Simulation summary

Task: estimate the DFT (r2SCAN) result for one I atom captured by the Ti monovacancy in TiSi (titanium monosilicide) in Pnma (I next to 6 Si and 4 Ti, host Si displaced off the lattice sites).
Answer: q_Bader(I) -0.69 e and I Bader volume 23.7 Å³